Crystal & Symmetry & Case & Method & Remark & Result \\
\hline
tantalum(III) nitride & P$\bar{6}$m2 & Rh solute, rich limits set by the pure elements or spontaneous vacancies, ignoring other compounds & RPBE on r2SCAN geometries & not checked against measurements & equilibrium activation energy for diffusion by the interstitial mechanism, relative to its most stable site (Ta-rich limit) 9.36 eV; equilibrium activation energy for diffusion by the interstitial mechanism, relative to its most stable site (N-rich limit) 11.25 eV \\
Sc(Me-amd)3 adsorbed on Sc/Si-terminated ScSi(010) (axes c < a < b) & - & Me-amd: N,N'-dimethylacetamidinate & rev-vdW-DF2 & this method missed its lab check on binding energies & free energy of adsorption with harmonic vibrational contributions at 200 °C and 10 Pa -2.15 eV; free energy of adsorption with harmonic vibrational contributions at 300 °C and 10 Pa -1.76 eV; free energy of adsorption with harmonic vibrational contributions at 400 °C and 10 Pa -1.37 eV \\
RhCl(CO)$_{2}$* → RhCl(CO)* + CO* on the Al/Rh-terminated RhAl(110) surface with 15.8 preadsorbed Al atoms/nm² & - & 1.01 nm² cell & RPBE//rev-vdW-DF2 & the barrier may be far too high, as the path may not begin at the reactant's lowest pose; the saddle has no imaginary mode on a rigid slab; the surface itself rearranges; the clean surface's value is doubtful & transition-state destabilization relative to the clean surface, both energies referenced to the gas (positive = less stable) -0.70 eV \\
β-trisilicon tetranitride & - & Ge–Mg defect pair (Ge$_{Si}$–Mg$_{Si}$), charge -1, Cs symmetry, local vibrational mode: the 2nd highest of 2, mostly of atoms other than the defect's Mg & DFT-r2SCAN & - & normalized kinetic energy distribution (KED) weight in the mode for a neighboring N atom 1.92 Å away from the defect's Mg 0.41; normalized kinetic energy distribution (KED) weight in the mode for a neighboring N atom 1.91 Å away from the defect's Mg 0.32; normalized kinetic energy distribution (KED) weight in the mode for a neighboring N atom 1.93 Å away from the defect's Mg 0.03 \\
O vacancy with added 2 F near the interface of SiO2 on Si(001) (model 3) & - & 0.3 Å into the Si from interface 1 & DFT-r2SCAN & one site in one model; includes a wider rearrangement of the stack; not checked against measurements & total detachment energy of 2 F to free atoms at unchanged charge state 0 10.08 eV; energy gained on binding 2 isolated fluorine atoms, Fermi level at the VBM of Si 10.08 eV; E$_{b}$ relative to 2 isolated F atoms (E$_{b}$ > 0 if bound), E$_{F}$ at midgap of Si 10.08 eV; energy released on binding 2 free F atoms, E$_{F}$ = E$_{CBM}$ of Si 10.08 eV \\
Ge-H bond cleavage in Ge(SiH$_{3}$)$_{3}$-H, a SiGe cluster model, by aqueous acid hydrolysis with H$_{3}$O⁺ & - & 3 further explicit waters, etchant at 1 mol/L, direct path with no adduct & ωB97M-V/SMD//B3LYP-D4 & this method missed its lab check; the change with temperature is unreliable; ωB97M-V's barriers for Ge and SiGe are far above those from measured etch rates & maximum Gibbs energy rise from the reactants or any minimum to a later transition state at 80 °C 160.2 kJ mol⁻¹; log10 of the pseudo-first-order Eyring rate constant per bond in s⁻¹ at 80 °C and 1 mol/L etchant -10.8; maximum Gibbs energy rise from the reactants or any minimum to a later transition state at 160 °C 173.3 kJ mol⁻¹; log10 of the pseudo-first-order Eyring rate constant per bond in s⁻¹ at 160 °C and 1 mol/L etchant -7.9 \\
H$_{2}$* on F-precovered Ru(0001), 11.8 F nm⁻² & - & 1.02 nm² cell & optB88-vdW//rev-vdW-DF2 & the same calculation in rev-vdW-DF2 missed its lab check on clean surfaces & energy of adsorption (negative = exothermic) -0.07 eV \\
reaction of TiF$_{3}$-NH$_{2}$ (a model cluster for the oxidized titanium nitride surface) with H$_{2}$O$_{2}$ in water that breaks the Ti–N bond without O–O cleavage & - & 3 further explicit waters, etchant at 1 mol/L, a path on which the metal first binds the new group & ωB97M-V/SMD//B3LYP-D4 & this method missed its lab check; the metal has fewer neighbors than in many solids, so may react far more easily than its film; the metal may hold too few waters; ωB97M-V's barriers on metals are below measured ones & maximum Gibbs energy rise from the reactants or any minimum to a later transition state at 25 °C 44.3 kJ mol⁻¹; log10 of the pseudo-first-order Eyring rate constant per bond in s⁻¹ at 25 °C and 1 mol/L etchant 5.0 \\
In2O3 (Ia-3) with Mo on 1.56% of the In sites (4.8×10²⁰ cm⁻³) & - & periodic array of neutral dopants, site beside 6 O, at the undoped r2SCAN lattice, site symmetry -3, no spin-orbit coupling & LAK on r2SCAN geometries & not checked against measurements; another form is close in energy, and other methods may prefer it; dopant states pin the Fermi level, so the carrier count is an estimate & shift of the lowest majority-spin component of the split CBM relative to the undoped CBM 0.011 eV; spectral weight of the lowest majority-spin level of the split conduction band minimum 89 %; doping-induced shift of the second-lowest sublevel of the split conduction band edge (majority spin) 0.244 eV; w$_{2}$ of the split conduction band minimum (majority spin) 10 % \\
SiO$_{2}$(101) (α-cristobalite, 4.9 single silanols/nm²) & - & band of the B-O stretch of O bonded to B and Si (one mode per cell) at the reacting site after the step O-H* + BCl3 → O-BCl2* + HCl, 1.6 nm² cell & r2SCAN+rVV10 & the product may have lower forms & average length of the stretching bonds 1.333 Å; bond-parallel Cartesian force constant k$_{∥}$ between the two bonded atoms 34.8 eV/Å² \\
otherwise clean InAs(110) surface & - & reaction CH3* + H* → CH4(g) (recombinative desorption) at two bonded surface atoms (In-CH3 and As-H), 1.57 nm² cell & RPBE//r2SCAN+rVV10 & r2SCAN+rVV10 missed its lab check on barriers & activation energy E$_{a}$ 1.46 eV; E$_{a}$,rev (from adsorbed products) 2.21 eV \\
O_i near the a-HfO$_{2}$/a-Al$_{2}$O$_{3}$ interface & - & 5.1 Å into the amorphous Al2O3 from interface 2, bonded to 2 O at charge +2, bonded to 3 Al at charge -2 & DFT-HSE06 & one site in one model; the defect moves or rebonds away from this site & net magnetic moment (spin only) in charge state -2 0.00 μB; distance from the O atom to its nearest bonded neighbor, Al, in the -2 charge state 1.782 Å; net atomic charge on the O atom from IAO population analysis, charge state -2 -0.89 e \\
amorphous In-Zn mixed oxide with a molar In-to-Zn ratio of 1:2 & - & In atom (bonded to 5 O; 2.32 Å from the defect) at an O vacancy (charge +2; the missing O was bonded to 2 In and 1 Zn; nearest metals In at 2.1 Å, Zn at 2.2 Å, In at 2.3 Å, Zn at 2.6 Å and Zn at 3.2 Å) & LAK on r2SCAN geometries & such values missed their lab check, which had only other elements; a learned potential made the glass & ¹¹⁵In quadrupolar coupling constant C_Q -304 MHz \\
alpha-aluminum(III) oxide & - & Ca–Cu defect pair (Ca$_{Al}$–Cu$_{i}$), charge -1, spin 1/2, about C3 symmetry, nucleus: Ca with 9 O at 2.04 to 2.80 Å, part of the defect, 2.7 Å from the atom with the most spin & r2SCAN on HSE06 geometries & this charge is never the stable one; the isotropic part lacks core polarization & A$_{iso}$(⁴³Ca) -1.41 MHz; anisotropic ⁴³Ca hyperfine constant b (A∥ = a + 2b) -0.07 MHz \\
the reaction CH3* → CH2* + H* on Si-terminated Mo5Si3(110) & - & - & harmonic transition-state theory on r2SCAN+rVV10//rev-vdW-DF2 & the same calculation in rev-vdW-DF2 missed its lab check on barriers; the barrier may be too low, as DFT didn't follow the whole path & log10(k$_{1}$/s⁻¹), forward step, T = 200 °C 3.8; log10(k$_{1}$/s⁻¹), forward step, T = 300 °C 5.4; log10(k$_{1}$/s⁻¹), forward step, T = 400 °C 6.6; log10 k$_{b}$ (s⁻¹ per site, unit coverages) at 300 °C 4.2 \\
β-Ga2O3 & C2/m & Cd on Ga's site, octahedral Ga site, charge -1, no free-carrier scattering, averaged over directions & HSE06 (partly with r2SCAN force constants) + T-matrix and Boltzmann transport & the same calculation in r2SCAN missed its lab check on dopants that give free carriers; the defect's scattering is probably a little low & critical defect density n$_{c}$ for a 10% loss of lattice thermal conductivity (LTC) at 300 K 5.3e+19 cm^-3 \\
oxygen vacancy near the HfO$_{2}$/GaN(0001) interface & - & 3.9 Å into the amorphous HfO2 from interface 2, the N face, (000-1), of GaN against HfO2, at a site bonded to 4 Hf, Fermi level at the VBM of GaN, against O2 molecules & DFT-HSE06 & one site in one model; not checked against measurements & formation energy of the defect with charge q = +1 3.49 eV; formation energy of the defect with charge q = 0 6.16 eV \\
wurtzite gallium mononitride & - & Re substituting for Ga (Re$_{Ga}$), charge +2, 2 unpaired electrons, no free-carrier scattering, 1e20 defects/cm³ & HSE06 (partly with r2SCAN force constants) + T-matrix and Boltzmann transport & the same calculation in r2SCAN missed its lab check on dopants that give free carriers; the defect's scattering is probably a little low; leaves out scattering by the defect's spin or reorientation; from a small supercell, whose images affect the defect strongly & mean phonon-defect scattering rate τ⁻¹ at 1 THz from the force-constant perturbation V$_{K}$ alone 0.042 ns⁻¹; mean phonon-defect scattering rate τ⁻¹ at 1.5 THz from the force-constant perturbation V$_{K}$ alone 0.22 ns⁻¹; mean phonon-defect scattering rate τ⁻¹ at 2 THz from the force-constant perturbation V$_{K}$ alone 0.74 ns⁻¹; mean phonon-defect scattering rate τ⁻¹ at 3 THz from the force-constant perturbation V$_{K}$ alone 4.6 ns⁻¹; mean phonon-defect scattering rate τ⁻¹ at 4 THz from the force-constant perturbation V$_{K}$ alone 36 ns⁻¹; mean phonon-defect scattering rate τ⁻¹ at 6 THz from the force-constant perturbation V$_{K}$ alone 43 ns⁻¹ \\
C-on-Ga substitution near the Si$_{3}$N$_{4}$/polar GaN interfaces & - & 0.5 Å into the GaN from interface 1, the Ga face, (0001), of GaN against Si3N4 & DFT-HSE06 & one site in one model; a metastable level; includes a wider rearrangement of the stack; this method missed its lab check & 0/-1 CTL relative to the GaN VBM 2.67 eV \\
amorphous oxide with a metal composition of In:Ga:Zn = 1:4:1 & - & Ga atom (bonded to 4 O; 2.35 Å from the defect) at interstitial H (charge -1; as a hydroxyl; nearest metals Ga at 2.3 Å, Ga at 2.4 Å, Ga at 2.6 Å, Ga at 2.7 Å and Ga at 2.8 Å) & LAK on r2SCAN geometries & such values missed their lab check; a learned potential made the glass; metals trap two of the electrons, and in HSE06 such forms are almost never as stable as charge +1; includes a lasting rearrangement of the glass & quadrupole interaction constant C_Q of the ⁷¹Ga nucleus 21.9 MHz \\
4H-carborundum & - & Sc–Si defect pair (Sc$_{Si}$–Si$_{C}$), 4H polytype, charge +4, Cs symmetry & DFT-r2SCAN & further local modes may be missing & interatomic distance d_Si–C from the defect Si, averaged over 3 adjacent C atoms 1.858 Å; total spin magnetic moment 1 μB \\
Ge(110) with one F bonded to every outermost Ge atom & - & etch step Cl2(g) → Cl (on its neighbour Ge) + Cl (on the site's own Ge), with the surface's Ge-Ge (the named bond) parted (the first reaction of Cl2 near the Ge-Ge chain bond of (*Ge)(*GeF)GeF2; once the site has reacted with 1 F2), 1.36 nm² cell & transition-state theory on rev-vdW-DF2//r2SCAN+rVV10 & r2SCAN+rVV10 missed its lab check on barriers; another bond may react more easily & log10(rate/s⁻¹) per free site, from the gas at 1 Torr and 25 °C 3.1; log10(rate/s⁻¹) per free site, from the gas at 1 Torr and 250 °C 2.7; log10(rate/s⁻¹) per free site, from the gas at 1 Torr and 600 °C 2.7; log10 of the kinetic constant in s⁻¹ for the adsorbed molecule passing over the barrier at 25 °C 8.6; log10 of the kinetic constant in s⁻¹ for the adsorbed molecule passing over the barrier at 250 °C 10.0; log10 of the kinetic constant in s⁻¹ for the adsorbed molecule passing over the barrier at 600 °C 10.7 \\
antipolar orthorhombic Pbca ZrO$_{2}$ & - & clamped to the polar phase's (011) plane at -1% biaxial strain, in its own lowest orientation & r2SCAN+rVV10 & not checked against measurements & calculated E$_{g}$ 4.37 eV \\
SiH$_{2}$I$_{2}$ on the (101) face of fluorinated anatase TiO$_{2}$ with 5.2 terminal F and 5.2 bridging F per nm² & - & coverage 0.86 per nm², reacted: split into SiH2FI (with F from the surface, unbound) and I (on Ti), 1 I-Si bond opened & r2SCAN+rVV10 & not checked against measurements; other products may be lower & reactive adsorption energy from the gas (negative if exothermic) -0.69 eV \\
reaction Ir(cod)(Cp)* + O* → Ir(cyclo[CCH2CH2CHCHCH2CH2CH])(Cp)* + OH* on Ir(211) precovered with 7.7 O per nm² & - & 1.82 nm² cell, cod: 1,5-cyclooctadiene & r2SCAN+rVV10//rev-vdW-DF2 & the same calculation in rev-vdW-DF2 missed its lab check on clean surfaces' barriers & E$_{a}$ relative to separately adsorbed reactants 1.00 eV \\
substrate-free Hf$_{0.5}$Zr$_{0.5}$O$_{2}$ film with a thickness of 8 cation layers, cut parallel to the (101) plane of the polar Pca21 crystal & - & polar axis c, Hf and Zr in alternate planes, at -3% biaxial strain, bare & r2SCAN+rVV10 & not checked against measurements; includes the effect of the field from its faces' net charge; it may have no barrier to the lower form; only metastable & excess stress per surface in the direction of the 4.89 Å cell edge (positive values tensile) -0.44 N/m; excess in-plane normal force per unit width per face perpendicular to the 4.89 Å cell edge (positive in tension) 6.09 N/m; absolute excess shear stress per surface along the 4.89 Å lattice vector 0.15 N/m \\
ZrB2 & P6/mmm & dissolved Sc, rich limits set by the pure elements or spontaneous vacancies, ignoring other compounds & optB86b-vdW on r2SCAN geometries & the same calculation in r2SCAN missed its lab check; may not be converged with the cell's size; this route is in doubt & Zr-rich equilibrium activation enthalpy of diffusion via V_Zr, with its most stable site as the zero of energy 11.41 eV; equilibrium activation energy Q for diffusion via Zr vacancies in the B-rich limit, measured from its lowest-energy site 8.25 eV \\
a parallel bilayer of CdI2-type ZnCl2 in AbC AbC stacking & - & sites lettered from the bottom, anions in capitals & optB86b-vdW & not checked against measurements & perpendicular distance between facing atomic planes of neighbouring layers 3.075 Å; rigid-layer shear mode frequency 17.3 cm⁻¹; layer-breathing phonon frequency with the layers treated as rigid 36.6 cm⁻¹ \\
(10$\bar{1}$0) face of AlN whose topmost Al atoms each carry one NH$_{2}$ and whose topmost N atoms each carry one H & - & band of the scissor of NH2 bonded to Hf (mixed with the scissor of NH2 bonded to Al; 3 modes per cell) at the reacting site before the step N-H* + N-Hf(NH2)3* → (N)2Hf(NH2)2* + NH3 (earlier: HfCl4 binds at N-H and loses Cl as HCl, then NH3 replaces the grafted group's Cl with NH2, releasing HCl (three times)), 0.9 nm² cell & r2SCAN+rVV10 & not checked against measurements & absolute IR intensity A per cell (E-field perpendicular to the surface) 35 km/mol \\
m-hafnium(IV) oxide & - & Ta–N defect pair (Ta$_{Hf}$–N$_{i}$), in its lowest form at each charge & DFT-r2SCAN & not checked against measurements & relaxation volume in charge state 0 5.1 Å3; formation energy sensitivity to equibiaxial tensile strain in the (001) plane for the defect with charge 0, ∂E$_{form}$/∂ε 76 meV/%; ∂E$_{form}$/∂ε for [100] uniaxial loading with free lateral relaxation, tensile strain positive, charge 0 -27 meV/% \\
Al-site In near the a-Al$_{2}$O$_{3}$/a-InGaZnO$_{4}$ interface & - & 0.4 Å into the amorphous Al2O3 from interface 2, at a site bonded to 4 O, Fermi level at the VBM of amorphous InGaZnO4, against tetragonal In and fcc Al & DFT-HSE06 & one site in one model; a hybrid's energy for a metal is a doubtful reference; not checked against measurements & formation energy of the defect with charge q = 0 5.00 eV \\
abstraction reaction SiH$_{2}$I$_{2}$ + Br → SiHI$_{2}$ + HBr in the gas phase & - & - & PW6B95-D3(BJ)//ωB97X-D3(BJ) & - & ΔH$_{rxn}$ at 298 K -7.5 kJ mol⁻¹ \\